Al4 Ge1 O8 in C2/m, neutral Al vacancy (4-fold site), 26-atom cell, from the pure elements
functional: r2SCAN
defect formation enthalpy ΔH_f: 12.8 eV

Al1 Cu1 Pt2 in Pmmm, neutral Cu vacancy, under +1% of biaxial strain in the (100) plane ({110} on the underlying tetragonal axes), 32-atom cell, from the pure elements
functional: PET-OMat-S (machine-learned potential)
defect formation enthalpy ΔH_f: 1.1 eV

Cd3 Te4 Zn1 in P4̄3m, neutral Te vacancy, 32-atom cell, from the pure elements
functional: r2SCAN
defect formation enthalpy ΔH_f: 2.7 eV

Hf1 O8 Si2 Zr1 in I4̄m2, neutral Si vacancy (site 2 of 2), 36-atom cell, from the pure elements
functional: PET-OMat-S (machine-learned potential)
defect formation enthalpy ΔH_f: 14.6 eV